Crystal; Symmetry; Case; Functional; Remark; Result; measured
Al3 As2 Cu1 S2; No. 115; on the lattice of CuAl3As2Se2; PET-OMat-S (machine-learned potential); -; bulk modulus K 48 GPa; -
Ca1 Mg1 Pt4; No. 216; -; HSE; -; N(E) within ~0.2 eV of E_F 0.508 states/eV per atom; -
Ir1 Mn1; No. 123; +1.5% biaxial strain in the (001) plane; r²SCAN; -; "N(E) within ~0.4 eV of E_F 1.104 states/eV per atom; largest atomic spin magnetic moment 3.533 Bohr magnetons; orbital moment m_orb of the most strongly magnetic element 0.074 Bohr magnetons; energy difference ΔE with respect to the unstrained lattice 4.395 meV atom⁻¹; mean in-plane stress σ_∥ (positive = tensile) 3.069 GPa"; -
MnGeSe4; C2/m; spins alternating (010) planes; LDA; -; "N(E) within ~0.4 eV of E_F 0.432 states/eV per atom; largest atomic spin magnetic moment 3.201 Bohr magnetons"; -
Fe6 Ni1 Pt1; No. 123; P4/mmm order with 33% unlike pairs; r²SCAN; doubtful: it relaxed to a cell whose proportions differ from the given one's by over 8%; magnetic moment per atom 2.32 μB/atom; -
SiO2; P212121; -1% biaxial strain in the (010) plane; BEEF-vdW; -; electron effective mass 0.54 m₀; SiO2 (amorphous): electron mass = 0.5 m_e (film, tunnelling effective mass, thermally grown thin oxide, Fowler-Nordheim tunnelling)
Pb3 S2 Se1; No. 15; -; GGA-PBEsol; -; bulk modulus K 58 GPa; -
Co4 Ir1 Zr1; No. 216; -; r²SCAN; -; lowest zone-center optical phonon frequency (negative if imaginary) 115.5 cm⁻¹; -
Al2 As1 Ga1 P2; No. 107; +1.5% biaxial strain in the (110) plane, other dimensions held; r²SCAN; -; "N(E) within ~0.2 eV of E_F 0.403 states/eV per atom; energy difference ΔE with respect to the unstrained lattice 5.185 meV atom⁻¹; mean in-plane stress σ_∥ (positive = tensile) 3.198 GPa"; -
C7H7Cl2CuN7; No. 2; at 3 GPa; rVV10; without LO-TO splitting; highest phonon wavenumber at q = 0 (without LO–TO splitting) 3140 cm⁻¹; -
N1 Sb1 Se1; No. 14; -; r²SCAN+D3(BJ); -; hole effective mass m_h* harmonically averaged over directions 0.294 m₀; -
Pb1 Se5 Zn4; No. 139; -; GGA-PBEsol; -; "reflectance R at λ = 589 nm 41.29 %; optical constant n at 589 nm 4.056; extinction coefficient κ (λ = 589 nm) 1.439; optical constant n at 193 nm 1.177; extinction coefficient κ (λ = 193 nm) 1.906"; -
Cd1 Cl1 Sb1 Te2; No. 12; -; GGA-PBEsol; -; lowest zone-center optical phonon frequency (negative if imaginary) 20.33 cm⁻¹; -
La2 Sb1 Se1; No. 227; -; TM; -; theoretical band-gap energy 0.00 eV; -
WO3; P4/nmm; +4.5% shear strain between [100] and [001]; GLLB-SC; -; theoretical minimum vertical band gap 2.171 eV; unstrained WO3 (P21/c): smallest direct gap = 3.5 eV (direct optical gap, photoelectrochemical)
Cd1 Cu2 O4 Sn1; No. 5; -; HSE06+D3(BJ); -; magnetic moment per atom 0.12 μB/atom; -